DFT results

crystal & space group & case & theory & remark & result \\
\hline
cubic RhSbSe & P2$_{1}$3 & - & r²SCAN & without LO-TO splitting & highest-frequency Γ mode without LO–TO splitting 243 1/cm \\
RbScSe2 & R-3m & - & r²SCAN & - & orientationally averaged electronic relative permittivity ε$_{r}$,∞ 5.732; long-wavelength refractive index n$_{∞}$ averaged over polarisation directions 2.394 \\
tetragonal CoNi$_{2}$Ga & P4/mmm & ε_[001] = -2%, uniaxial & r²SCAN & - & unit-cell parameter a 3.639 Å; unit-cell parameter c 3.409 Å; crystal density 9.051 g cm⁻³; mean NN distance 2.493 Å; min. Ni–1NN distance 2.493 Å; d$_{max}$ from Ni to its first coordination shell 2.573 Å \\
SrAuZnGa2 & I-4m2 & - & r2SCAN+SOC & - & formation energy -0.5 eV/atom \\